{"formula": "Er3BeCrS7", "sg": "P63", "xc": "r²SCAN and PBEsol+U", "remark": "signs depend on the cell's orientation", "piezoelectric stress constant (e14) [C/m²]": 0.00, "piezoelectric stress constant (e15) [C/m²]": 0.27, "piezoelectric stress constant (e31) [C/m²]": -0.16, "piezoelectric stress constant (e33) [C/m²]": -0.71}
{"formula": "Ag2B2SeS3", "sg": "C2", "xc": "r²SCAN", "max. phonon frequency [cm⁻¹]": 695, "maximum longitudinal phonon frequency at the Gamma point [cm⁻¹]": 682, "average phonon frequency [cm⁻¹]": 285, "TD derived from the average phonon frequency [K]": 546, "largest phonon band gap [cm⁻¹]": 68, "zero-point energy (ZPE) [meV per atom]": 53.0}
{"formula": "LaY3O6 (lanthanum yttrium oxide)", "sg": "C2", "xc": "r²SCAN", "largest linear electro-optic coefficient [pm/V]": 0.40, "(n³r)_max [pm/V]": 3.03, "maximum n³r/ε with ε along the applied field [pm/V]": 0.22}
{"formula": "LaAs2P", "sg": "Pm", "case": "holes", "xc": "r²SCAN with spin–orbit coupling", "remark": "The undoped crystal's own electrons and holes change the coefficient by 10 μV/K or more up to 10¹⁹ per cm³ at 300 K, up to 10²⁰ at 600 K and up to 10²¹ at 900 K, and the second set's often at heavier doping and lower temperature too. Those values, of which some even have their sign reversed, hang on the overlap, and on giving electrons and holes the same relaxation time. r2SCAN can close a real gap. HSE06 gives these bands no gap", "absolute Seebeck coefficient S(T = 600 K) at doping level N = 1e+18 cm⁻³ [μV K⁻¹]": -28, "absolute Seebeck coefficient S(T = 600 K) at doping level N = 1e+19 cm⁻³ [μV K⁻¹]": -10, "absolute Seebeck coefficient S(T = 600 K) at doping level N = 1e+20 cm⁻³ [μV K⁻¹]": 135, "absolute Seebeck coefficient S(T = 600 K) at doping level N = 1e+21 cm⁻³ [μV K⁻¹]": 133}
{"formula": "In2SrSe2S2", "sg": "Cccm", "case": "holes", "xc": "HSE06 with spin–orbit coupling", "absolute Seebeck coefficient S(T = 900 K) at doping level N = 1e+18 cm⁻³ [μV K⁻¹]": 730, "absolute Seebeck coefficient S(T = 900 K) at doping level N = 1e+19 cm⁻³ [μV K⁻¹]": 532, "absolute Seebeck coefficient S(T = 900 K) at doping level N = 1e+20 cm⁻³ [μV K⁻¹]": 336, "absolute Seebeck coefficient S(T = 900 K) at doping level N = 1e+21 cm⁻³ [μV K⁻¹]": 151}
{"formula": "Ag2GeTe3", "sg": "Cmc21", "xc": "r²SCAN+rVV10", "remark": "without LO-TO splitting", "highest-frequency Γ mode without LO–TO splitting [cm⁻¹]": 237}
{"formula": "SrRuN3", "sg": "P2/m", "xc": "r²SCAN", "max. phonon frequency [cm⁻¹]": 1644, "average phonon frequency [cm⁻¹]": 389, "TD derived from the average phonon frequency [K]": 746, "largest phonon band gap [cm⁻¹]": 657, "zero-point energy (ZPE) [meV per atom]": 72.3, "heat capacity per unit mass at constant volume and 298 K [kJ/(kg K)]": 0.410}
{"formula": "Sr2WN3 (strontium tungsten nitride)", "sg": "P-1", "xc": "r²SCAN", "ν of the strongest IR band [cm⁻¹]": 774, "intensity of the strongest IR band [km/mol]": 1718, "total infrared absorption intensity [km/mol]": 4358, "highest LO frequency of the IR-active modes [cm⁻¹]": 912}
{"formula": "Mo3WSe2S6", "sg": "P3m1", "xc": "r²SCAN+rVV10 and r²SCAN", "elastic modulus c11 [GPa]": 226, "elastic modulus c12 [GPa]": 56.2, "elastic modulus c13 [GPa]": 10.7, "elastic modulus c33 [GPa]": 48.5, "elastic modulus c44 [GPa]": 15.5, "elastic modulus c14 [GPa]": 0.0}
{"formula": "NaTbS2 (sodium terbium sulfide)", "sg": "R-3m", "xc": "r²SCAN", "highest LO frequency of the IR-active modes [cm⁻¹]": 311}
{"formula": "Li3BO3", "sg": "P21/c", "case": "holes", "xc": "HSE06 with spin–orbit coupling", "absolute Seebeck coefficient S(T = 600 K) at doping level N = 1e+18 cm⁻³ [μV K⁻¹]": 773, "absolute Seebeck coefficient S(T = 600 K) at doping level N = 1e+19 cm⁻³ [μV K⁻¹]": 574, "absolute Seebeck coefficient S(T = 600 K) at doping level N = 1e+20 cm⁻³ [μV K⁻¹]": 376, "absolute Seebeck coefficient S(T = 600 K) at doping level N = 1e+21 cm⁻³ [μV K⁻¹]": 182}
{"formula": "scheelite-type silver perrhenate", "case": "for T = 300 K", "xc": "r²SCAN", "frequency at which the normalised accumulated lattice thermal conductivity reaches 50% [cm⁻¹]": 47, "frequency at which the normalised accumulated lattice thermal conductivity reaches 90% [cm⁻¹]": 340}
{"formula": "BaSrMgAs2 (barium strontium magnesium arsenide)", "sg": "Cmc21", "xc": "r²SCAN and r²SCAN+rVV10", "static relative permittivity": 14.9}
{"formula": "erbium selenite", "sg": "P-1", "case": "for T = 600 K", "xc": "r²SCAN", "median MFP of heat-carrying phonons [nm]": 11, "median vg of heat-carrying phonons [km s⁻¹]": 2.3, "median phonon lifetime (heat-carrying modes) [ps]": 4.2}
{"formula": "InAgSbSe4", "sg": "Imma", "case": "for T = 300 K", "xc": "r²SCAN+rVV10", "ω at 50% κph accumulation (100 nm grains) [cm⁻¹]": 28, "ω at 90% κph accumulation (100 nm grains) [cm⁻¹]": 110}
{"formula": "DySeO3Cl", "sg": "Pnma", "case": "for T = 300 K", "xc": "r²SCAN", "cubic force at classical thermal amplitudes (% of harmonic)": 16, "100 × τ_4ph⁻¹/τ_total⁻¹ for heat-carrying modes": 22, "percentage of κ_lat carried by phonon coherences": 11}